Computed values

Hf2NbGe2 in P4/mbm; r²SCAN; cell parameter a: 6.928 Å; c: 3.753 Å; mass per unit volume: 10.97 g/cc; mean nearest-neighbor separation: 2.637 Å
ZnHF in Pmn2_1; r²SCAN; mean atomic volume: 9.9 Å³/atom
Ti-Co-Ag compound TiCoAg in I4mm, at 7.5 GPa; LDA (VWN); electronic DOS in a window of about ±0.2 eV centered on the Fermi energy: 0.619 states/eV per atom; mean carrier speed at the Fermi energy: 2.646 10⁵ m/s
CoGe2 (cobalt germanide) in P4_2/mnm, +3% biaxial strain in the (001) plane, other dimensions held; r2SCAN+SOC; electronic DOS in a window of about ±0.2 eV centered on the Fermi energy: 0.507 states/eV per atom
Cu-Rh-Al compound Cu2RhAl3 in P4/mmm, on the lattice of Ru2RhAl3; BEEF-vdW; electronic DOS in a window of about ±0.2 eV centered on the Fermi energy: 0.345 states/eV per atom
Pb5GeO8 in P-1, -1% biaxial strain in the (001) plane; LAK (remark: doubtful); average electron effective mass: 1.32 mₑ
Hg3PbS2Se2 in Fmm2; HSE06; average electron effective mass: 0.49 mₑ
ZrTiVN3 (zirconium titanium vanadium nitride) in P3m1; WC; electronic DOS in a window of about ±0.4 eV centered on the Fermi energy: 0.569 states/eV per atom